Task: estimate the RPBE on rescaled r2SCAN geometries result for a substrate-free layer, 0.5 nm thick, parallel to the (100) plane of NbP (niobium monophosphide) in I41md (3-layer slab) (remark: functionals differ widely on its moments).
Answer: maximum atomic magnetic moment 0.35 μB, minimum local magnetic moment (negative if antiparallel to the largest) -0.04 μB and Σμ_i over all atoms in the 12-atom cell 0.65 μB

Task: estimate the ωB97M-V/SMD//B3LYP-D4 result for the third intermediate in the aqueous cleavage of the Si-N bond of Si(NH2)3-N(SiH3)2 (a cluster model of silicon nitride) by water (helped by H2SO4) (3 further explicit waters, etchant at 1 mol/L, its parts already together, associative path; at this point: adduct).
Answer: Wiberg bond index of the Si–N bond to the leaving group 0.45, intrinsic atomic orbital (IAO) charge on the Si center 1.74 e, charge of the departing N atom in the intrinsic atomic orbital basis -1.10 e and WBI(Si–O, new bond) 0.76

Task: estimate the HSE06 ΔSCF on r2SCAN+rVV10 geometries result for a Cl atom (in Cl5Si2; bonded to Si, and to Al of the surface; Cl-Si 2.20 Å, Cl-surface Al 2.51 Å; one of 2 alike) of reacted Si2Cl6 (split into Cl5Si2 (on Al and O) and Cl (on Al)) on clean α-Al2O3(0001) surface (areal coverage of 0.73 per square nanometer) (remark: not checked against measurements; other products may be lower).
Answer: Cl 2p3/2 binding energy minus that of Cl bonded to Si in gaseous Si2Cl6 -2.14 eV

Task: estimate the PBEsol on r2SCAN+rVV10 geometries result for a Pca2_1 HfO2 (111) slab in vacuum (5 cation layers) (polar along c, each face carrying 3 H2O per 45 Å² cell, with 1 H⁺ fewer on the positive face and 1 more on the negative face) (remark: not checked against measurements).
Answer: specific surface energy (mean of both faces, relative to the crystal and free H2O at 0 K) -0.08 J m-2, relative energy ΔE taking the bulk m-phase (P21/c) and isolated H2O at 0 K as zero 38.5 meV per cation, bulk energy of the parent phase with respect to monoclinic P21/c bulk 60.0 meV per cation and H2O adsorption energy per cell relative to the bare film (negative = favorable) -8.403 eV

Q: What does ωB97M-V//ωB97X-D3(BJ) give for the gas-phase ion-pair formation e⁻ + CBrI2 → CI2⁺ + Br⁻ + e⁻ (remark: not checked against measurements)?
A: The 0 K thermochemical threshold energy is 7.41 eV.

Task: estimate the ωB97M-V//ωB97X-D3(BJ) result for the gas-phase dissociative ionization e⁻ + ReOF → ReF⁺ + O + 2 e⁻ (remark: not checked against measurements).
Answer: 0 K thermochemical threshold energy 14.88 eV

Q: What does r2SCAN-D4//ωB97X-D3(BJ) give for the gas-phase ion-pair dissociation e⁻ + SeO(OH)2 → Se(OH)2⁺ + O⁻ + e⁻ (remark: not checked against measurements)?
A: The 0 K thermochemical threshold energy is 11.42 eV.

Q: What does ωB97M-V/SMD//B3LYP-D4 give for the aqueous cleavage of the Ge-Ge bond of GeH(GeH3)F-GeH3 (a cluster model of germanium) by water (3 further explicit waters, in pure water, associative path) (remark: this method missed its lab check; ωB97M-V's barriers for Ge and SiGe are far above those from measured etch rates)?
A: The ΔG‡(25 °C, largest rise from reactants or any earlier minimum) is 142.4 kJ/mol and the base-10 logarithm of the per-bond Eyring rate (s⁻¹) in neat water at 25 °C is -12.2.

Task: estimate the HSE06 ΔSCF on r2SCAN+rVV10 geometries result for a Cl atom (in Cl3Si; bonded to Si, and to Zr of the surface; one of 2 alike) of reacted SiCl4 (split into Cl3Si (on O and Zr) and Cl (on Zr)) on bare monoclinic ZrO2(-111) (coverage 0.75 per nm²) (remark: not checked against measurements; other products may be lower).
Answer: Cl 2p3/2 binding energy minus that of Cl bonded to Si in gaseous SiCl4 -1.09 eV

Q: What does r2SCAN + Boltzmann transport with a constant mean free path give for B2 Li2 Rh3 in Pbam (crystal structure from r2SCAN, cell edges c, a, b in order of increasing length) (remark: this method missed its lab check; the mean Hall coefficient's sign depends on the scattering that is assumed; the bands' parts of the mean Hall coefficient nearly cancel, so unequal scattering could change even its sign)?
A: The weak-field ordinary Hall coefficient at 295 K with the magnetic field along the a axis is 5.75 ×10⁻¹⁰ m³/C, the ordinary R_H at 295 K (H ∥ b, low-field limit, negative if electron-like) is 4.69 ×10⁻¹⁰ m³/C, the ordinary Hall coefficient R_0 in the low-field limit (T = 295 K, H ∥ c, negative for electrons) is -9.11 ×10⁻¹⁰ m³/C and the orientationally averaged weak-field ordinary Hall coefficient at 295 K is 0.444 ×10⁻¹⁰ m³/C.

Task: estimate the r2SCAN+rVV10 result for layered hexagonal GaN alloyed with Ca and Ge (8.33% and 8.33% of the cation sublattice, respectively), flat layers imposed (unstressed, disorder represented by a single Ga40Ca4Ge4N48 quasirandom cell).
Answer: effective coordination of Ga atoms 3.8, average length of bonds to Ga 1.966 Å, effective coordination of Ca atoms 4.6, average length of bonds to Ca 2.246 Å, effective coordination of Ge atoms 4.4 and average length of bonds to Ge 1.948 Å

Task: estimate the CCSD(T)//ωB97X-D3(BJ) result for the gas-phase ion-pair dissociation e⁻ + RuI3 → RuI2⁺ + I⁻ + e⁻ (remark: not checked against measurements; a ground state's spin is unsure).
Answer: 0 K thermochemical threshold energy 7.43 eV

Task: estimate the optB88-vdW//rev-vdW-DF2 result for loss of H from the side group of cyclo[C(C(CH2)(CH3))CH(O)CHC(CH2)CHCH]* to the surface, giving cyclo[C(C(CH2)2)CH(O)CHC(CH2)CHCH]* + H*, on Ru(0001) (remark: not checked against measurements).
Answer: energy of reaction with all species adsorbed separately -0.60 eV

Task: estimate the r²SCAN result for interstitial O in amorphous InGaZnO4 (cooled at 3 K/ps) (at a site where it rests at charge 0 as a peroxide ion, with O bonded to Ga at 1.93 Å, Ga at 1.94 Å, and O bonded to In at 2.25 Å, Zn at 2.38 Å) (remark: a learned potential made the glass; not checked against measurements, and a related check on crystals missed; a single hole may be bound too weakly; one site in one model).
Answer: E_c − ε(−/0) 0.57 eV, E_c − ε(2−/−) 0.65 eV, ε(−/0) − E_v 0.86 eV and ε(2−/−) − E_v 0.78 eV

Q: What does r2SCAN-D4//ωB97X-D3(BJ) give for gaseous WF2(NH2) (name: amidodifluorotungsten) (remark: not checked against measurements; a ground state's spin is unsure)?
A: The vertical ionization energy is 7.69 eV, the adiabatic IE is 7.62 eV, the vertical electron affinity (VEA) is 0.44 eV and the adiabatic electron affinity is 0.68 eV.

Task: estimate the r2SCAN-D4/SMD//B3LYP-D4 result for Si-N bond breaking by H2O (H3PO4-assisted, aqueous, Si3N4 cluster model Si(NH2)3-N(SiH3)2) (associative pathway, 3 additional explicit waters, etchant concentration 1 mol/L) (remark: this method missed its lab check; the change with temperature is unreliable; probably overstates the barrier, as another protonated group would leave first; ωB97M-V's Si-N barriers are far below those from measured etch rates).
Answer: decadic logarithm of the Eyring–Polanyi rate per bond in s⁻¹ at 80 °C with etchant at 1 mol dm⁻³ -0.4 and decadic logarithm of the Eyring–Polanyi rate per bond in s⁻¹ at 160 °C with etchant at 1 mol dm⁻³ 2.2

Task: estimate the r2SCAN+rVV10 on rescaled rev-vdW-DF2 geometries result for atomic P on the Al-terminated θ-CuAl2(001) surface (phosphorus in the energetically favored site, area density 1.4 nm⁻²) (remark: the same calculation in rev-vdW-DF2 missed its lab check on pure metals).
Answer: phosphorus adsorption energy ΔE_ads referenced to PH3(g) − 3/2 H2(g) (negative values are exothermic) -1.50 eV

Q: What does TASK on r2SCAN geometries give for F-43m 3C-SiC with P impurities filling 3.12% of the Si sites (N_P = 1.5×10²¹ cm⁻³) (periodic dopants in charge state q = 0, undoped lattice parameters from r2SCAN, w/o SOC) (remark: the same calculation in HSE06 missed its lab check)?
A: The calculated change in E_g with doping (host-like valence edge to host-like conduction edge) is -0.039 eV.

Task: estimate the HSE result for sulfur at a substitutional site in C (carbon) in Fd-3m (most stable configuration of each charge state).
Answer: lowest principal value of the force dipole tensor at defect charge q = 0 (positive when it dilates the crystal) -0.5 eV, middle principal value of the elastic dipole tensor P_ij at q = 0 (positive = expands the crystal) 13.6 eV and highest principal component of the elastic dipole tensor, P_max (charge state 0, positive for expansion of the host) 59.4 eV

Q: What does r2SCAN+rVV10 give for the reaction O(surface) + 2 HCl(g) → 2 Cl(surface) + H2O(g) on initially bare bixbyite Y2O3(111), after replacing 1.5 O per nm² by 2 Cl each (1.94 nm² cell) (remark: not checked against measurements)?
A: The ΔE_r averaged over coverage from 0 to this value is -3.81 eV and the mean ΔE_rxn from 0.5 nm⁻² up to this coverage is -3.74 eV.

Task: estimate the RPBE result for a regular C-C bond near the SiO2/4H-SiC interface (polar faces, model 4) (1.1 Å into the 4H-SiC from interface 1, the Si face, (0001), of 4H-SiC against SiO2, total charge 0, reaction: C-C + H2O → C-OH + H-C) (remark: one path at one site in one model; not checked against measurements).
Answer: activation barrier in the forward direction 3.46 eV, backward barrier 1.63 eV and ΔE_rxn 1.83 eV

Q: What does PBEsol on HSE06 geometries give for manganese at the silicon position in 4H-carborundum (4H polytype, charge -1, spin 2, on the quasi-cubic site of Si, about Cs symmetry, nucleus: Si with 4 C at 1.83 to 1.90 Å, 3.09 Å from the atom with the most spin, mean of 2 alike, the higher in isotropic coupling's size of 2 such) (remark: the isotropic part lacks core polarization)?
A: The ²⁹Si isotropic hyperfine coupling constant is -10.4 MHz and the axial spin-dipolar term b of the ²⁹Si A-tensor (A∥ = a_iso + 2b) is -0.64 MHz.

Task: estimate the r²SCAN result for an H atom (of a hydroxyl; nearest O at 0.972 and 2.93 Å; its O has In at 2.27 Å (which has 6 O), In at 2.28 Å (6 O), In at 2.62 Å (6 O)) at interstitial H (charge +1; as a hydroxyl; nearest metals In at 2.6 Å, In at 2.6 Å, In at 3.0 Å, Ga at 3.2 Å and In at 3.8 Å) in amorphous 3:1:1 indium-gallium-zinc oxide (remark: such values missed their lab check, which had only other elements; a learned potential made the glass).
Answer: ²H quadrupole coupling constant C_Q 0.291 MHz and quadrupolar asymmetry 0.05

Q: What does PBEsol + Boltzmann transport with a constant mean free path give for B2 MgAg in Pm-3m (r2SCAN structure) (remark: the same calculation in r2SCAN missed its lab check)?
A: The ordinary low-field Hall coefficient R_H at 295 K (negative for electrons) is 0.523 ×10⁻¹⁰ m³/C.

Task: estimate the GGA-PBEsol result for S randomly substituted for C in WC (tungsten monocarbide) in P-6m2 (11.8 defects per 100 lattice sites, i.e. 24% of the C sublattice).
Answer: typical S–S NN distance 2.94 Å, typical nearest-neighbor distance from S to C 2.91 Å, typical nearest-neighbor distance from S to W 2.30 Å, typical C–C NN distance 2.88 Å, typical nearest-neighbor distance from C to W 2.18 Å and typical W–W NN distance 2.81 Å

Q: What does r²SCAN give for Mn on Ga's site in wurtzite GaN in P63mc (net spin 2 μB at charge +2 and 3 μB at charge +1)?
A: The offset ΔQ of the potential energy curve minima for charge states +2 and +1 is 1.32 amu^½ Å and the maximum atomic displacement between charge states +2 and +1 is 0.13 Å.

Q: What does harmonic transition-state theory on r2SCAN+rVV10//rev-vdW-DF2 give for the reaction cyclo[C(CHC)CCHCHCH]* → CCHCHCHCCHC* on Rh(211) (remark: the same calculation in rev-vdW-DF2 missed its lab check on barriers; the slab's lower magnetic state isn't used)?
A: The log10 of the forward rate constant in s⁻¹ at 200 °C is 2.7, the log10 of the forward rate constant in s⁻¹ at 300 °C is 4.6, the log10 of the forward rate constant in s⁻¹ at 400 °C is 5.9 and the log₁₀ of the backward rate constant k_b (s⁻¹) at 300 °C is 2.5.

Q: What does GGA-PBEsol give for randomly distributed Al vacancies in Al2 Ti1 in Cmmm (6.2 defects per 100 lattice sites, i.e. 9% of the Al sublattice)?
A: The Fermi-level DOS per atom is 0.65 states/(eV atom).

Q: What does PBEsol on r2SCAN geometries give for an extra Ge atom in amorphous Si3N4 (charge 0, mean over cells) (remark: not checked against measurements; a learned potential made the glass; the guest binds to a flaw of the glass in some cells; a lower path may be missing)?
A: The diffusion barrier for 10 Å of travel starting at the global-minimum site is 4.02 eV.

Q: What does rev-vdW-DF2 on r2SCAN+rVV10 geometries give for one Mg atom on free-standing graphene with a trivacancy (remark: the same calculation in r2SCAN+rVV10 missed its lab check)?
A: The binding strength at the deepest site, measured from the isolated atom (positive if bound) is 2.76 eV, the relative energy of the permeation transition state (reference: isolated atom) is -2.38 eV, the relative energy of the deepest site (zero: adatom on pristine sheet) is -2.61 eV and the energy of the penetration transition state referenced to the adatom on the pristine sheet is -2.23 eV.

Q: What does scalar-relativistic r2SCAN give for the isolated neutral Be–Au diatomic system (for the lowest-energy unrestricted determinant found)?
A: The net unpaired electron count at an internuclear distance of 0.45 Å is 1, the net unpaired electron count at an internuclear distance of 0.5 Å is 1, the net unpaired electron count at an internuclear distance of 0.6 Å is 1, the net unpaired electron count at an internuclear distance of 0.7 Å is 1, the net unpaired electron count at an internuclear distance of 0.8 Å is 1 and the net unpaired electron count at an internuclear distance of 0.9 Å is 1.

Q: What does r2SCAN+rVV10 on rescaled rev-vdW-DF2 geometries give for Ag replacing one Si atom at a depth of 0.6 Å in Ni-terminated δ-Ni2Si(100) (c > a > b cell setting) (remark: the same calculation in rev-vdW-DF2 missed its lab check on pure metals; the clean slab may be magnetic)?
A: The substitution energy of Ag for Si relative to bulk Ag and bulk Si is 2.71 eV.